Simulation summary

formula, symmetry, case, method, remark, result
HgGeS(11-20) surface, #156, 5.3 Å thick, r²SCAN+SOC, doubtful: it includes the strain energy of another functional's geometry, γ_surf 0.30 J/m2
TiRh2Ni, P4/mmm, "neutral Ni vacancy, 32-atom cell", r²SCAN+rVV10, -, N(E) within ~0.4 eV of E_F 0.897 states/eV per atom
Ga2Mg5Ca, #71, "Si-for-Ga substitution (Si(Ga)), substitution level 1/6", r2SCAN meta-GGA, -, energy of substitution 0.13 eV
YAsSe(010) surface, #62, 7.7 Å thick, WC, -, ionization potential (IP) 4.93 eV
InAl7As8, Pmm2, "neutral As vacancy (site 2 of 6), 32-atom cell", GGA-PBEsol, -, highest spin moment of any atom 0.069 μB
UFe5Si3, P4/mmm, "neutral Fe vacancy (14-fold site), 36-atom cell", r2SCAN meta-GGA, doubtful, N(E) within ~0.4 eV of E_F 0.703 states/eV per atom; spin polarization near E_F -32.53 %; cell spin magnetic moment 13.44 μB; highest spin moment of any atom 2.627 μB
Ni3Rh4Pt, #25, -, r2SCAN meta-GGA, -, unit cell dimension a 2.660 Å; b 3.702 Å; cell parameter along the c axis 10.55 Å; density ρ 12.52 g/cm³; mean NN distance 2.536 Å; average distance from Rh to its 12 nearest neighbors 2.648 Å
InPS2Se2, C2, "(100) surface, 5.9 Å film", r2SCAN meta-GGA, doubtful: it includes the strain energy of another functional's geometry, γ_surf 0.35 J/m2
Sn4Si4C3Ge5, P1, "Ga substituting for Si (site 1 of 4), 1 in 8", HSE06 hybrid DFT, -, energy of substitution -0.41 eV
VTaTi2N2, #99, -, RPA@r²SCAN, doubtful: the cell and its end members may not have kept one structure, alloy formation enthalpy from the P4/nmm parent compounds TiVN and TiTaN 29.43 meV per atom
Au2Sb(0001) surface, #194, 4.3 Å thick, GGA-PBEsol, doubtful, N(E) within ~0.2 eV of E_F 0.639 states/eV per atom
Sn7Au6In2Sr4Ge, #121, -, optPBE-vdW, doubtful: the cell and its end members may not have kept one structure, alloy formation enthalpy from the P-4m2 parent compounds Sr2InAu3Sn4 and Sr2InAu3Ge4 8.271 meV per atom